Simulation summary

| Crystal | Functional | d(C_ads–Ir_surf), shortest [Å] | Length of the longest C-C bond within the adsorbed species [Å] |
|---|---|---|---|
| CH<sub>2</sub>CHCHCH<sub>2</sub>_ads on iridium (211) | rev-vdW-DF2 | 2.15 | 1.48 |